PBEsol run on Ta2SnPbS4 (P-3m1), (1,1) superlattice finished: electronic density of states near the Fermi level (within about 0.4 eV) = 0.301 states/eV per atom